First-principles data

According to r²SCAN+rVV10, the reaction RuCp2 → C10H9Ru* + H* (by C-H scission; RuCp2 = bis(cyclopentadienyl)ruthenium) on clean Mo(110) surface (1.12 nm² periodic slab model) (remark: crowded by its periodic images) has a Bader charge on the reacting Mo atom in the transition state of 0.22 e, a Bader charge on the reacting C atom in the transition state of -0.37 e and a Bader charge on the reacting H atom in the transition state of -0.14 e.